r²SCAN gives the (211) surface of Sm5NiBi2 (I4/mcm) a surface energy of 0.87 J/m2.
r²SCAN gives the (111) face of orthorhombic CdZn(NH2)F3 (Cmc2_1) a surface energy of 0.45 J/m2.
r²SCAN gives the (100) surface of Cs2BaCaH6 (Fm-3m) a surface energy of 0.28 J/m2.
r²SCAN gives the (210) face of cubic Ca3ZnO (Pm-3m) a surface energy of 0.84 J/m2.
r2SCAN+rVV10 predicts that the (015) face of chalcostibite CuSbS2 has a surface energy of 0.45 J/m2.
r²SCAN gives the (210) face of cubic ordered Ga0.25Al0.75As (P-43m) a surface energy of 1.01 J/m2.
r²SCAN gives the (01-18) surface of YZr3N4 (R-3m) a surface energy of 1.48 J/m2.
r2SCAN+rVV10 gives the (103) face of orthorhombic Rb2ThO3 (Immm) (remark: perhaps lowered by a distortion) a surface energy of 0.30 J/m2.
r2SCAN+rVV10 gives the (001) surface of Ba2Ac3O2N3 (I4/mmm) a surface energy of 0.40 J/m2.
r²SCAN predicts that the (110) face of monoclinic Nb10ZnAl4 (P2/m) has a surface energy of 2.33 J/m2.
r²SCAN gives the (211) face of tetragonal CuCd2ZnS4 (I-42m) a surface energy of 0.49 J/m2.
r²SCAN gives the (101) face of monoclinic ZrTaVIr3Sn2Bi (Cm) (remark: may be polar) a surface energy of 1.94 J/m2.
r²SCAN gives the (013) face of orthorhombic Ce2ThO6 (Immm) a surface energy of 0.89 J/m2.
r2SCAN+U predicts that the (100) face of monoclinic Ni3Mn3V4O16 (C2) has a surface energy of 1.27 J/m2.
GGA-PBEsol predicts that the (100) face of cubic YPt4Zn (F-43m) has a surface energy of 1.67 J/m2.
r²SCAN predicts that the (10-17) face of rhombohedral AlRhO3 (R-3) has a surface energy of 2.00 J/m2.
r²SCAN gives the (100) face of monoclinic RaCu2ThS4 (Cm) (remark: may be polar) a surface energy of 0.36 J/m2.
r2SCAN+rVV10 gives the (114) face of orthorhombic Ac3Pb4 (Cmcm) a surface energy of 0.83 J/m2.
r²SCAN predicts that the (110) surface of K2Sn2W3O12 (I213) has a surface energy of 0.30 J/m2.
r²SCAN gives the (100) face of cubic AuAl (P2_13) a surface energy of 0.51 J/m2.
r2SCAN+rVV10 gives the (0001) face of trigonal Na2Zr2In2N (P-3m1) a surface energy of 0.45 J/m2.
r2SCAN+rVV10 gives the (10-11) face of rhombohedral Pb3Ir2Te3 (R-3) (remark: may be polar) a surface energy of 0.89 J/m2.
r²SCAN gives the (010) face of monoclinic Ag2BiBrF4 (C2/m) a surface energy of 0.65 J/m2.
r²SCAN gives the (021) face of monoclinic Na2In2Te3 (C2/m) a surface energy of 0.30 J/m2.
r²SCAN gives the (110) surface of Cd27Be6Ga2S35 (P1) a surface energy of 0.53 J/m2.
r²SCAN gives the (10-11) face of trigonal Ni31Si12 (P321) (spin polarization neglected) a surface energy of 2.29 J/m2.
r²SCAN gives the (103) surface of MoBe2 (I4/mmm) a surface energy of 2.21 J/m2.
r²SCAN gives the (201) surface of Na7O2(PO4) (Pna21) (remark: may be polar) a surface energy of 0.60 J/m2.
r²SCAN predicts that the (001) surface of TiTa2CO2 (Amm2) has a surface energy of 1.71 J/m2.
r²SCAN predicts that the (111) face of orthorhombic ordered Ta0.75Nb0.25As (Pmm2) has a surface energy of 2.04 J/m2.
r²SCAN predicts that the (11-20) face of rhombohedral BaAg3ZnTa3O12 (R-3) has a surface energy of 0.89 J/m2.
r²SCAN gives the (210) face of cubic Ni3GeN (Pm-3m) (spin polarization neglected) (remark: perhaps lowered by a distortion) a surface energy of 0.70 J/m2.